First-principles data

C22H25Br2NO2S2Ge in P-1; r²SCAN+D3(BJ); calculated VBM–CBM gap: 1.87 eV
SiP2O6F2 in P-3, (0001) in-plane biaxial strain of +0.75%; HSE06+D3; calculated VBM–CBM gap: 8.51 eV
B7N3P3As in Imm2, uniaxial strain ∥ [001]: +0.8%; DFT-r2SCAN; V/N: 9.3 Å³ per atom
GaB3NPAs2 in Cm; DFT-HSE06; calculated VBM–CBM gap: 1.17 eV
VSn2 in Fddd; DFT-HSE06; formation energy: -0.08 eV per atom
In4Bi in C2/m; DFT-PBEsol; density of states within about 0.2 eV of the Fermi energy: 0.482 states/eV per atom
BeHg2SSe2 in P3m1; PET-OMat-S (machine-learned potential); formation energy: -0.04 eV per atom
Mg5ZnSe3Te3 in P3m1; DFT-r2SCAN; calculated VBM–CBM gap: 2.27 eV